r2SCAN predicts that Pd6Ca2Ge in C2/m has a nearest neighbours (Pd–Ge) of 2.44 Å and a nearest neighbours (Ca–Pd) of 2.95 Å.